Simulation summary

When the (100) surface of chromium diphosphide [C2/m] (17.6 Å film) is calculated with LDA (remark: doubtful: it includes the strain energy of another functional's geometry), the surface energy is 1.8 J/m².